Computed values

Sn-substituted Pca2₁ ZrO2, 12.5% of cation sites, stress-free, one quasi-random Zr28Sn4O64 cell, uniform polarization reversal through the tetragonal structure by r²SCAN+rVV10 → volume per cation site (at the transition state) 34.02 Å³, calculated band gap (at the transition state) 4.29 eV
polar orthorhombic (Pca21) Hf0.25Zr0.75O2 with Ge on 6.25% of the cation sites, stress-free, one quasi-random Zr23Hf7Ge2O64 cell, uniform polarization reversal through the tetragonal structure by r²SCAN+rVV10 → volume per cation site (at the transition state) 33.81 Å³, calculated band gap (at the transition state) 4.49 eV
Al0.75Sc0.25N with 8.33% cation-site Y doping in the layered-hexagonal (h-BN-type) phase, layers held planar, clamped to the wurtzite phase's (0001) plane at +3% biaxial strain, one quasi-random Al32Sc12Y4N48 cell by r²SCAN+rVV10 → volume per cation site 21.93 Å³, c/a ratio 1.309, mean in-plane stress (positive if tensile) -8.6 GPa
polar orthorhombic Hf0.5Zr0.5O2 (space group Pca2_1) with 12.5% of the cations replaced by Gd and 12.5% by Nb, stress-free, one quasi-random Hf12Zr12Gd4Nb4O64 cell, uniform polarization reversal with the polar and spacer layers swapping roles by r²SCAN+rVV10 (remark: 4f levels left out) → volume per cation site (at the transition state) 34.30 Å³, calculated band gap (at the transition state) 3.61 eV